Computed values

1. C12H10N2O3 (P-1): r²SCAN+rVV10 ΔE_hull 359 meV/atom, crystal binding energy relative to isolated atoms 5.05 eV per atom, crystallographic density D_x 1.51 g/cm^3
2. C₁₅H₁₆O₅ (P-1): r²SCAN+rVV10 formation energy per atom -0.3 eV per atom
3. Cs3Pb2Br3Cl4 (Immm): r²SCAN+rVV10 shifted to the HSE06 gap direct-transition absorption onset at α = 1 × 10⁴ cm⁻¹ 2.76 eV, calculated E_onset − E_g 0.00 eV, direct-transition absorption onset at α = 10 × 10⁴ cm⁻¹ 3.52 eV, 589 nm absorption coefficient due to k-conserving transitions 0.00 per μm, ideal solar cell efficiency η (thickness L = 0.5 μm, direct absorption) 7.5 %
4. magnesium antimonide (R-3c): r²SCAN shifted to the HSE06 gap+SOC calculated E_onset − E_g 1.63 eV, direct-transition absorption onset at α = 10 × 10⁴ cm⁻¹ 2.29 eV, 589 nm absorption coefficient due to k-conserving transitions 4.2 per μm, ideal solar cell efficiency η (thickness L = 0.5 μm, direct absorption) 1.5 %
5. antiperovskite IrMn₃N: DFT (r2SCAN) formation energy per atom -0.5 eV per atom
6. C₁₂H₂₂O₆Zn (P-1): r²SCAN+rVV10 hole effective mass along a direction 21° from [1−11] 7.6 m0, hole effective mass along a direction 17° from [10−1] 21 m0, hole mass m_h at 9° off the b-axis 44 m0
7. InLa₃ (P6₃/mmc): DFT (r2SCAN) average Bader charge of La 0.57 e, average Bader charge of In -1.72 e
8. B₂SbTi₅ (I4/mcm): DFT (r2SCAN) total magnetic moment per atom 0.3 μ_B/atom
9. AuCoCuLa₂ (Cmcm): DFT (r2SCAN) Fermi-level DOS including spin-orbit effects 0.80 per eV per atom
10. Sr2ZnIn (P4/mmm): DFT (r2SCAN) reflection dip wavelength λ_dip 530 nm, reflectivity at the bottom of the spectral dip 58 %
11. HfTi5C3 (C2/m): DFT (r2SCAN) abs. cross section per particle volume (small sphere in water, 400–700 nm) 14 μm²/μm³, abs. cross section per particle volume (small sphere in water, 700–1350 nm) 7.5 μm²/μm³
12. CuFNaO₄S (C2/c): DFT (r2SCAN) compression modulus 56 GPa